DFT results

rigid-ion Morse (force field) run on ZrSiO4 (space group #186), biaxially strained by +2% in the (0001) plane finished: strain energy = 7.989 meV per atom, average of the two in-plane principal stresses (tension taken as positive) = 2.680 GPa
vdW-DF2 run on MoSeTe (space group #160), under +2.25% shear between [1-100] and [11-20] finished: strain energy = 1.752 meV per atom, shear stress = 0.893 GPa
GFN1-xTB (tight binding) run on zinc-blende GaAs (space group F-43m), -4.5% uniaxial strain along [111] finished: strain energy = 13.80 meV per atom, uniaxial stress (tension positive) = -4.205 GPa
LDA run on In2AlP2As (space group #8), -2% axial strain in the [010] direction finished: strain energy = 3.008 meV per atom, uniaxial stress (tension positive) = -2.015 GPa